First-principles data

formula	space group	system	functional	remark	result	expt.
hexagonal LuMn₆AlGe₅	P6mm	(10-10) face	r²SCAN	-	surface energy γ 1.41 J/m²	-
orthorhombic LiSc₄Ge₄	Pnma	-	r²SCAN	-	ρ 4.66 g/cc; energy relative to the most stable decomposition products -13 meV atom⁻¹; cohesive energy 4.55 eV/atom; total DOS at the Fermi energy 0.44 per eV per atom	-
Zn2AlO2N	Pca21	-	r²SCAN	-	ΔEf -1.67 eV/atom	-
trigonal Co₂Al₃	P-3m1	-	r²SCAN	the magnetic order is undecided	maximum local moment m_max 0.54 μ_B; volume magnetization μ0M 0.18 T; modulus of the electron spin polarization P(EF) 35 %; energy of the lowest non-ferromagnetic order relative to the ferromagnetic state 3 meV per magnetic atom	-
monoclinic NiTeO₄	P2/c	-	r²SCAN+U	without LO-TO splitting	maximum zone-center phonon frequency (no LO-TO splitting) 774 cm-1	-
layered perovskite Ca₃Ti₂O₇	-	-	r²SCAN	-	highest directional κL at room temperature (r2SCAN) 3.63 W/(m K)	-
tetragonal Hf₄WN₄	I4/m	-	r²SCAN	-	B0 269 GPa	-
tetragonal AgGaSnSe₄	I-4	-	an optimally tuned hybrid with spin-orbit coupling	-	computed bandgap energy 1.99 eV	AgGaSnSe4 (tetragonal): band gap 1.7 eV